DFT results

When Nb2VMoCr8 (space group P-4m2) is calculated with MS-PBEl (remark: doubtful: it includes the strain energy of another functional's geometry), the formation energy referenced to the F-43m phases of NbVCr4 and NbMoCr4 is 0.310 meV per atom.